When α-quartz O2Si (-1% biaxial strain in the (0001) plane) is calculated with BKS (force field), the wavenumber of the lowest-lying optical phonon at the Brillouin zone centre (negative if imaginary) is 174.1 cm-1.